Relaxed structures from a DFT study of the etch step *Hf + *OH + HF(g) → *Hf-F + H2O(g) (HF turning OH into H2O; once the site has reacted with 1 HF) on bare amorphous HfO2

They can include metastable forms and reference structures, such as a clean host or a free molecule. Learned potentials proposed many of the starting structures, and made any amorphous part.

A slab (F2H6Hf28O58), relaxed in r2SCAN+rVV10 with the first 49 atoms held:
94
Lattice="11.0452 0 0 -0.3012 10.8186 0 0 0 27.5" pbc="T T F"
H 3.936 6.808 6
O 4.147 7.473 6.655
H 0.503 1.544 7.021
H 2.618 3.776 7.005
O 1.034 0.885 7.479
O 1.971 3.436 7.627
H 6.892 8.544 7.691
O 1.544 9.102 7.869
O 9.528 8.735 8.066
Hf 3.057 7.979 8.209
H 4.377 10.627 8.22
O 2.018 6.307 8.3
O 4.565 9.685 8.312
O 6.901 8.257 8.61
Hf -0.088 9.996 8.559
O 10.165 4.413 8.75
Hf 2.333 1.742 8.914
O 4.261 1.958 8.916
Hf 1.026 4.792 8.981
H 6.879 6.044 8.958
O 9.872 0.572 9.287
O 6.962 5.309 9.578
O 7.571 2.533 9.751
Hf 8.725 8.243 9.782
O 1.72 0.124 9.932
Hf 5.617 9.168 10.042
O 1.548 3.061 10.13
Hf 8.717 4.309 10.109
O 3.958 7.954 10.117
Hf 5.618 2.347 10.356
O 9.403 6.454 10.389
O 10.53 9.066 10.431
O 5.564 0.263 10.567
Hf 8.797 1.012 10.78
O 7.66 9.826 10.836
O 0.983 5.385 10.872
O 5.046 4.194 10.951
O 6.887 7.56 10.973
O 9.74 2.813 11.215
Hf 6.206 5.764 11.69
O 1.466 8.172 11.661
Hf 0.733 10.249 11.7
Hf -0.152 6.857 11.828
Hf 0.517 3.438 11.92
O 7.726 4.499 11.956
O 4.279 2.079 12.061
O 6.846 1.814 12.203
Hf 3.387 7.977 12.179
O 5.192 9.052 12.168
O 9.915 0.155 12.292
O 4.136 6.116 12.339
O 0.953 1.481 12.355
O 2.827 10.204 12.489
Hf 5.117 0.271 12.611
O 10.308 5.04 12.594
Hf 7.389 8.721 12.741
Hf 3.961 3.939 12.758
O 9.413 8.065 12.857
O 2.025 4.096 13.191
O 6.763 6.899 13.412
O 6.661 10.428 13.583
Hf 7.431 3.095 13.66
O 5.716 4.471 13.679
O 0.469 9.872 13.744
O 0.511 6.834 13.874
Hf 10.716 1.014 14.005
O 10.933 3.093 14.246
O 3.071 8.172 14.233
O 8.714 1.633 14.404
O 4.454 0.328 14.484
Hf 10.379 5.107 14.57
O 8.385 4.702 14.676
O 3.781 2.989 14.763
Hf 10.265 8.572 14.799
O 7.939 8.664 14.946
Hf 2.327 10.165 14.885
O 1.51 1.152 15.022
O 6.295 2.556 15.221
Hf 1.845 3.165 15.224
Hf 7.621 6.55 15.182
Hf 2.004 6.815 15.285
Hf 7.628 10.758 15.272
O 9.672 10.438 15.443
O 3.573 5.571 15.586
O 9.609 6.769 15.62
Hf 5.126 4.363 15.735
O 0.956 5.03 15.749
O 1.047 8.493 15.907
Hf 4.884 1.147 16.241
O 6.359 5.774 16.391
O 6.534 0.156 16.616
O 3.106 10.725 16.641
F 2.189 2.944 17.103
F 4.855 3.005 17.298

A slab (F2H6Hf28O58), relaxed in r2SCAN+rVV10 with the first 49 atoms held:
94
Lattice="11.0452 0 0 -0.3012 10.8186 0 0 0 27.5" pbc="T T F"
H 3.936 6.808 6
O 4.147 7.473 6.655
H 0.503 1.544 7.021
H 2.618 3.776 7.005
O 1.034 0.885 7.479
O 1.971 3.436 7.627
H 6.892 8.544 7.691
O 1.544 9.102 7.869
O 9.528 8.735 8.066
Hf 3.057 7.979 8.209
H 4.377 10.627 8.22
O 2.018 6.307 8.3
O 4.565 9.685 8.312
O 6.901 8.257 8.61
Hf -0.088 9.996 8.559
O 10.165 4.413 8.75
Hf 2.333 1.742 8.914
O 4.261 1.958 8.916
Hf 1.026 4.792 8.981
H 6.879 6.044 8.958
O 9.872 0.572 9.287
O 6.962 5.309 9.578
O 7.571 2.533 9.751
Hf 8.725 8.243 9.782
O 1.72 0.124 9.932
Hf 5.617 9.168 10.042
O 1.548 3.061 10.13
Hf 8.717 4.309 10.109
O 3.958 7.954 10.117
Hf 5.618 2.347 10.356
O 9.403 6.454 10.389
O 10.53 9.066 10.431
O 5.564 0.263 10.567
Hf 8.797 1.012 10.78
O 7.66 9.826 10.836
O 0.983 5.385 10.872
O 5.046 4.194 10.951
O 6.887 7.56 10.973
O 9.74 2.813 11.215
Hf 6.206 5.764 11.69
O 1.466 8.172 11.661
Hf 0.733 10.249 11.7
Hf -0.152 6.857 11.828
Hf 0.517 3.438 11.92
O 7.726 4.499 11.956
O 4.279 2.079 12.061
O 6.846 1.814 12.203
Hf 3.387 7.977 12.179
O 5.192 9.052 12.168
O 9.948 0.161 12.262
O 0.982 1.49 12.356
O 4.169 6.106 12.376
O 2.827 10.183 12.455
Hf 5.104 0.273 12.622
O 10.301 5.039 12.593
Hf 3.982 3.928 12.772
O 9.399 8.079 12.843
Hf 7.372 8.72 12.758
O 2.055 4.094 13.192
O 6.756 6.874 13.413
Hf 7.439 3.075 13.642
O 6.651 10.448 13.553
O 5.718 4.406 13.802
O 0.444 9.879 13.756
O 0.475 6.84 13.877
Hf 10.732 1.023 13.988
O -0.073 3.115 14.224
O 3.024 8.156 14.238
O 8.81 1.724 14.312
O 4.403 0.249 14.494
Hf 10.353 5.107 14.569
O 8.365 4.697 14.708
O 3.81 3.004 14.782
Hf 10.169 8.613 14.784
O 7.901 8.679 14.915
Hf 2.284 10.148 14.92
O 1.505 1.164 15.053
O 6.419 2.08 15.082
Hf 7.825 0.136 15.236
Hf 1.85 3.171 15.214
Hf 7.595 6.566 15.196
Hf 1.925 6.856 15.309
O 9.571 10.492 15.399
O 9.582 6.788 15.611
O 0.938 5.029 15.747
O 3.534 5.639 15.702
Hf 5.02 4.442 15.789
O 0.983 8.514 15.922
Hf 4.899 1.049 16.255
O 6.336 5.778 16.414
O 3.068 10.679 16.667
O 6.18 10.808 16.673
F 2.309 3.012 17.086
F 5.019 2.958 17.239
